We ran LDA on a Mo2Ga5(100) slab [P4/mbm] (thickness t = 4.6 Å) and found that its calculated E_gap is 0.00 eV.
When KNaH2S2 [Pm] is calculated with PBE, the calculated largest eigenvalue gap in the neighborhood of the Fermi level is 2.866 eV and the calculated HOMO-LUMO gap is 2.866 eV.
We ran PBE on a TiNbCu2(001) slab [P2/m] (thickness t = 8.8 Å) and found that its calculated E_gap is 0.00 eV.
When a L12-ordered Fe3Pt(111) slab (thickness t = 4.3 Å) is calculated with vdW-DF-cx, the work function Φ is 4.69 eV.